Simulation summary

| Compound | Space group | Theory | Theoretical electronic band gap [eV] |
|---|---|---|---|
| AgAuSe4 | P2/c, No. 13 | hybrid DFT (HSE06) | 0.55 |